## Nb2Se in C2/m
r2SCAN results
modulus of rigidity: 59 GPa
Young's modulus E: 155 GPa

## Si(SeO4)2 in C2/c
r²SCAN+rVV10 results
modulus of rigidity: 15 GPa
Young's modulus E: 36 GPa

## alpha-BaAl2Ge2
r²SCAN+rVV10 results
modulus of rigidity: 40 GPa
Young's modulus E: 97 GPa

## TmNi6Ge6 in Immm
r2SCAN results
modulus of rigidity: 74 GPa
Young's modulus E: 191 GPa